Simulation summary

compound  symmetry  functional  net magnetic moment μ [μ_B/atom]
LiSAF  #163  r2SCAN  0.00
zinc cyanamide  #166  HSE06  0.00
Y4As3Se  #221  r2SCAN  0.00
SrTe2Br  #63  r2SCAN  0.00
GaCuTiSi  #47  r2SCAN+rVV10  0.00
lithium trifluoroberyllate  #9  r2SCAN+rVV10  0.00
MgB  #194  r2SCAN+rVV10  0.00
MnNi2ZnO6  #146  r2SCAN+U  0.00
ZnMgSi  #216  HSE06  0.00
Bi2Te3-type indium(III) telluride  -  rev-vdW-DF2  0.00
Be2CaGe2  #129  r2SCAN  0.00
AlKSe2  #140  r2SCAN  0.00